| Compound | Symmetry | Case | Theory | Remark | Formation enthalpy [eV] |
|---|---|---|---|---|---|
| ordered Al0.25In0.75N | P-43m | neutral aluminum-on-indium antisite (Al(In)), vs. pure elements, 32 atoms/cell | r2SCAN+rVV10 | - | -2.7 |
| spinel ZnAl2S4 | - | neutral oxygen in an interstitial position (O(i)), vs. pure elements, 28 atoms/cell | WC | doubtful: it includes the strain energy of another functional's geometry | -0.6 |
| GeSi3O8 | Cmmm | neutral O vacancy (site 3 of 3), 24-atom cell, from the pure elements | DFT (PBE) | - | 6.0 |
| ZrSnC2 | P3m1 | neutral Sn vacancy (site 3 of 4), 48-atom cell, from the pure elements | DFT (PBE) | - | 4.9 |